DFT results

dissociation of W(CH$_{3}$)$_{6}$* into W(CH$_{2}$)(CH$_{3}$)$_{5}$* and H* on the Si-terminated (112) surface of tetragonal WSi$_{2}$ precovered with 14.5 Si/nm², supercell area of 1.24 nm²
functional: harmonic transition-state theory on optB88-vdW//rev-vdW-DF2
remark: the same calculation in rev-vdW-DF2 missed its lab check on clean surfaces' barriers; the search may have missed a lower arrangement of the layer; a lower path, on which other bonds change too, may exist; the barrier may be too low, as DFT didn't follow the whole path; may be too fast, as any rise to the separated fragments isn't counted
log10 of the reaction probability per collision from the gas (300 °C): -13.3

reaction Ru(dmbd)(CO)3* → Ru(CO)3* + dmbd* on Al-terminated RuAl(100) precovered with 14.9 Al per nm², 1.61 nm² cell, dmbd: 2,3-dimethylbutadiene
functional: harmonic transition-state theory on r2SCAN+rVV10//rev-vdW-DF2
remark: the same calculation in rev-vdW-DF2 missed its lab check on clean surfaces' barriers; the barrier may be far too high, as the path may not begin at the reactant's lowest pose; the layer is metastable; only an estimate, as no saddle converged; may be too fast, as any rise to the separated fragments isn't counted; further bonds break past the saddle
log10 of the reaction probability per collision from the gas (300 °C): 0.0

the reaction MoF6* → MoF5* + F* on Mo(321) precovered with 10.8 O per nm², 1.11 nm² cell
functional: harmonic transition-state theory on RPBE//rev-vdW-DF2
remark: the layer rearranges into a higher form than its reference, and a lower one may exist; may be too fast, as any rise to the separated fragments isn't counted; further bonds break past the saddle
log10 of the reaction probability per collision from the gas (300 °C, if the layer doesn't block it): -4.7

surface reaction Ir(hfac)(CO)$_{2}$* -> Ir(hfac)(CO)* + CO* over the (111) facet of Ir precovered with 7.4 Si per nm², 1.61 nm² cell, hfac: hexafluoroacetylacetonate
functional: harmonic transition-state theory on optB88-vdW//rev-vdW-DF2
remark: the same calculation in rev-vdW-DF2 missed its lab check on clean surfaces' barriers; the barrier may be too high, as the path starts above the reactants' lowest state; may be too fast, as any rise to the separated fragments isn't counted
log10 of the reaction probability per collision from the gas (300 °C): 0.0

the reaction H2O2* → 2 OH* on Rh(111) precovered with 1.9 (Cp) per nm², 1.57 nm² cell
functional: harmonic transition-state theory on r2SCAN+rVV10//rev-vdW-DF2
remark: the same calculation in rev-vdW-DF2 missed its lab check on clean surfaces' barriers; any barrier to entering the layer is left out; the slab's lower magnetic state isn't used
log10 of the reaction probability per collision from the gas (300 °C, if the layer doesn't block it): 0.0

elementary step SiH$_{2}$Cl$_{2}$* → SiH$_{2}$Cl* + Cl* on RuSi(110) (CsCl structure, Ru/Si termination) precovered with 14.4 Si nm⁻², supercell area of 0.97 nm²
functional: harmonic transition-state theory on RPBE//rev-vdW-DF2
log10 of the reaction probability per collision from the gas (300 °C): -16.5

dissociation of Al(C$_{2}$H$_{5}$)$_{3}$* into Al(C$_{2}$H$_{5}$)$_{2}$* and C$_{2}$H$_{5}$* on the Al-terminated Al$_{3}$Ti(110) slab precovered by N(CH$_{3}$)$_{2}$ at 2.9 per nm², supercell area of 1.4 nm²
functional: harmonic transition-state theory on optB88-vdW//rev-vdW-DF2
remark: the same calculation in rev-vdW-DF2 missed its lab check on clean surfaces' barriers; any barrier to entering the layer is left out; may be too fast, as any rise to the separated fragments isn't counted
log10 of the reaction probability per collision from the gas (300 °C, if the layer doesn't block it): -4.0

the reaction MoBr4* → MoBr3* + Br* on Si-terminated Mo3Si(110) precovered with 7.4 CH3 per nm², 1.35 nm² cell
functional: harmonic transition-state theory on optB88-vdW//rev-vdW-DF2
remark: the same calculation in rev-vdW-DF2 missed its lab check on clean surfaces' barriers; the layer has a lower arrangement that the search missed; the barrier may be far too high, as the top wasn't joined to the reactant; any barrier to entering the layer is left out; no saddle, as the path falls straight to the products; may be too fast, as any rise to the separated fragments isn't counted
log10 of the reaction probability per collision from the gas (300 °C, if the layer doesn't block it): -11.9

Si$_{2}$Cl$_{6}$* → SiCl$_{2}$SiCl$_{3}$* + Cl* over Si-terminated CoSi$_{2}$(111) in the presence of 3.4 acetylacetonate (acac) per nm², 1.49 nm² cell, acac: acetylacetonate
functional: harmonic transition-state theory on RPBE//rev-vdW-DF2
remark: the layer has a lower arrangement that the search missed; counts from the reactant's rearranged layer; the top may be too high, as its layer is in a higher form than the reactant's; the barrier may be too low, as DFT didn't follow the whole path; may be too fast, as any rise to the separated fragments isn't counted
log10 of the reaction probability per collision from the gas (300 °C, if the layer doesn't block it): -22.6

reaction RuCp2* → Ru(cyclo[CCHCHCHCH])(Cp)* + H* on Ru(0001) precovered with 7.5 NH per nm², supercell area of 1.59 nm²
functional: harmonic transition-state theory on optB88-vdW//rev-vdW-DF2
remark: the same calculation in rev-vdW-DF2 missed its lab check on clean surfaces' barriers; the layer has a lower arrangement that the search missed; any barrier to entering the layer is left out; may be too fast, as any rise to the separated fragments isn't counted
log10 of the reaction probability per collision from the gas (300 °C, if the layer doesn't block it): -0.4

AlCl3* → AlCl2* + Cl* on Al/Ir-terminated IrAl(110) with 7.8 Cl per nm² already adsorbed, 1.02 nm² cell
functional: harmonic transition-state theory on RPBE//rev-vdW-DF2
remark: the layer rearranges into a higher form than its reference, and a lower one may exist; only an estimate, as no saddle converged; may be too fast, as any rise to the separated fragments isn't counted
log10 of the reaction probability per collision from the gas (300 °C, if the layer doesn't block it): -32.0

elementary step Al(C$_{2}$H$_{5}$)$_{3}$* → Al(C$_{2}$H$_{5}$)$_{2}$* + C$_{2}$H$_{5}$* over the Al termination of Al$_{3}$Ta(110) in the presence of preadsorbed bromine (5.7 atoms/nm²), supercell area of 1.4 nm²
functional: harmonic transition-state theory on rev-vdW-DF2
remark: this method missed its lab check on clean surfaces' barriers; the barrier may be far too high, as the path may not begin at the reactant's lowest pose; the layer rearranges into a higher form than its reference, and a lower one may exist; any barrier to entering the layer is left out; only an estimate, as no saddle converged; may be too fast, as any rise to the separated fragments isn't counted
log10 of the reaction probability per collision from the gas (300 °C, if the layer doesn't block it): -0.1

the reaction Ni(iPr-amd)2* → Ni(CH3CH(CH3)NC(CH3)NC(CH3)CH3)(iPr-amd)* + H* on Al/Ni-terminated NiAl(110) precovered with 3.0 C2H5 per nm², 1.64 nm² cell, iPr-amd: N,N'-diisopropylacetamidinate
functional: harmonic transition-state theory on RPBE//rev-vdW-DF2
remark: may be too fast, as any rise to the separated fragments isn't counted
log10 of the reaction probability per collision from the gas (300 °C, if the layer doesn't block it): -36.0

the reaction TaI5* → TaI4* + I* on Si-terminated TaSi2(10-12) precovered with 3.9 N(CH3)2 per nm², 1.53 nm² cell
functional: harmonic transition-state theory on RPBE//rev-vdW-DF2
remark: the surface itself rearranges; may be too fast, as any rise to the separated fragments isn't counted
log10 of the reaction probability per collision from the gas (300 °C, if the layer doesn't block it): -19.4

AlH(CH$_{3}$)$_{2}$* → Al(CH$_{3}$)$_{2}$* + H* on I-precovered Al/Sc-terminated Al$_{3}$Sc(111) (5.2 I/nm²), supercell area of 1.16 nm²
functional: harmonic transition-state theory on rev-vdW-DF2
remark: this method missed its lab check on clean surfaces' barriers; any barrier to entering the layer is left out
log10 of the reaction probability per collision from the gas (300 °C, if the layer doesn't block it): 0.0

reaction Ni(dmap)2* → Ni(dmap)* + dmap* on Ni/Si-terminated NiSi(111) precovered with 3.9 CH3 per nm², 1.54 nm² cell, dmap: 1-dimethylamino-2-propoxide
functional: harmonic transition-state theory on optB88-vdW//rev-vdW-DF2
remark: the same calculation in rev-vdW-DF2 missed its lab check on clean surfaces' barriers; the barrier may be far too high, as the path may not begin at the reactant's lowest pose; the saddle has no imaginary mode on a rigid slab; the layer rearranges into a higher form than its reference, and a lower one may exist; DFT didn't follow the whole path; may be too fast, as any rise to the separated fragments isn't counted
log10 of the reaction probability per collision from the gas (300 °C, if the layer doesn't block it): -0.1